DFT results

Crystal  Symmetry  Case  Functional  Remark  Mean electron effective mass [electron masses]  expt.
AuHO  Aem2  -  optB86b-vdW  doubtful: the gap is so narrow that the bands may be inverted  0.71  -
Li4ZrCO6  C2  -  r2SCAN+rVV10  -  1.47  -
8H-silicon carbide  -  biaxial ε∥ = +1.6%, (10-10) plane  GGA-PBEsol  -  0.38  unstrained SiC (α, P63mc): electron mass = 0.6 m_e (averaged effective mass)
PbFe2ZrO6  R3  uniaxial strain ∥ [0001]: +2%  GGA-PBE  doubtful: the k-points may have missed a band edge, or a crossing of bands  7.94  -
Pb2SnTiO6  P4/mmm  -  GGA-PBE  doubtful  0.73  -
ordered InGa0.5Al0.5O3  P-6m2  +3% biaxial (11-20) strain at constant perpendicular cell length  GGA-PBE  -  0.19  -
anatase hafnium oxide  -  9 GPa  GGA-PBE  -  0.56  -
ordered MoS0.5Se1.5  -  2D sheet  GGA-PBEsol  -  0.59  -
WMoSe2Te2  P-6m2  +0.75% uniaxial strain along [1-100]  rVV10  -  0.48  -
TlGaSeTe  R3m  -  r2SCAN+D3(BJ)  doubtful: the gap is so narrow that the bands may be inverted  0.06  -
Pb2HgGa2O6  R-3m  -  GGA-PBEsol  -  0.34  -
ordered Li2Zr0.5Ti0.5SiO5  P4mm  biaxial ε∥ = +1.2%, (001) plane  GGA-PBEsol  -  1.93  -
Cd7S3Se2Te2  Imm2  biaxial ε∥ = +1%, (010) plane  GGA-PBE  -  0.06  -
α-bismuth oxide  P2_1/c  biaxial ε∥ = -3%, (010) plane  GGA-PBEsol  -  0.51  -
YSc5GaN7  Cm  -  GGA-PBEsol  doubtful: the gap is so narrow that the bands may be inverted  0.24  -
PbGe3Si2N8  Pm  -  GGA-PBE  -  0.33  -
ScAlIn2O6  R3  biaxial ε∥ = +2.4%, (10-10) plane  r²SCAN  -  0.34  -
ordered Sb2S1.5Se1.5  P2_1/m  biaxial ε∥ = +0.5%, (001) plane  r2SCAN+D3(BJ)  -  0.35  -
tetragonal PbTiO3  P4mm  -  DFT-LDA  doubtful  0.71  -
ordered W0.2Mo0.8S2  Cm  biaxial ε∥ = +2%, (100) plane  PBE+D3(BJ)  doubtful  0.68  -
ScAlO3  R-3c  -  GGA-PBEsol  -  2.12  -
AlBN2  R3m  biaxial ε∥ = -1%, (0001) plane  r²SCAN  -  0.42  -
ordered In0.5Al0.5YN2  P3m1  -  PW91  -  0.17  -
Hf8O13  R-3  -  vdW-DF2  -  0.47  -
ordered AlP0.25As0.75  Amm2  -  PBEsol+SOC  -  0.30  -
ordered Mg0.5Zn0.5S0.5Se0.25Te0.25  P1  biaxial ε∥ = -1%, (001) plane  GGA-PBE  -  0.19  -
Sc2SeTe2  R3m  -  DFT-LDA  -  0.44  -
ordered TiPtSi0.5Ge0.5  P-4m2  -  AM05  doubtful  0.54  -
CsGaF4  I-4m2  -  r²SCAN  -  0.60  -
GaAlAs2  P3m1  +2.4% biaxial strain in the (0001) plane  LAK  -  0.13  -
palmierite-type Sr3P2O8  -  -  GGA-PBE  -  0.46  -
MgZn2O3  P3m1  +1.5% biaxial strain in the (10-10) plane  DFT-LDA  -  0.23  -